First-principles data

Compound  System  Theory  Remark  Core-level Zn 2p binding-energy shift (relative to its element's mean in the defect-free film) [eV]
amorphous InGaZnO4 (cooled at 270 K/ps)  Zn atom (with a share of the trapped electrons; neighbours O at 1.91, 1.94 and 2.07 Å; nearest metal In at 2.66 Å; 1.99 Å from the defect) at an O vacancy holding one H (charge -1; as H on metal; the missing O was bonded to 1 In and 3 Zn; nearest metals In at 1.6 Å, In at 1.8 Å, Zn at 2.0 Å, Zn at 3.6 Å and In at 3.9 Å)  HSE06 ΔSCF on r2SCAN geometries  not checked against measurements; a learned potential made the glass; metals trap two of the electrons, and in HSE06 such forms are almost never as stable as charge +1; includes a lasting rearrangement of the glass; without the cell's charged background, about 0.2 eV higher per unit of positive charge  0.56